Calculated properties

monoclinic Pt2CuS4 (P2/m); r²SCAN; mean Bader basin volume (Cu): 14.3 Å³; mean Bader basin volume (Pt): 16.3 Å³; mean Bader basin volume (S): 19.6 Å³